We ran DD-PBE0 on HSE06 geometries on interstitial Hf in Si (charge +2, spin 1, about C3v symmetry, nucleus: Hf with 10 Si at 2.52 to 2.85 Å, part of the defect and with the most spin) (remark: the ground state is unsure) and found that its integrated spin magnetization in the atom's Voronoi volume is 0.508 electrons.